Calculated properties

Pb2Si3C4Ge (P3m1), +1.5% biaxial strain in the (0001) plane, other dimensions held / r2SCAN+rVV10 / density of states within about 0.2 eV of the Fermi level 0.155 states/eV per atom